Q: What does PBEsol give for a (110)-oriented Y<sub>3</sub>CTe surface (space group Cmcm) (14.6 Å slab)?
A: The work function φ is 2.98 eV.

Q: What does HSE12 give for the (100) surface of MgIrGe (space group P4/nmm) (6.1 Å film)?
A: The work function φ is 4.45 eV.

Q: What does PBEsol give for a slab cut parallel to the (110) plane of Co<sub>2</sub>PtAl<sub>3</sub> (film thickness ~8 Å, plane indexed on the ordered lattice, Ru replacing the outermost Al atoms)?
A: The work function φ is 5.26 eV.

Q: What does vdW-DF2 give for a (010)-oriented CuGe<sub>2</sub>As<sub>3</sub> surface (space group Cc) (17.8 Å slab) (remark: doubtful)?
A: The work function φ is 4.92 eV.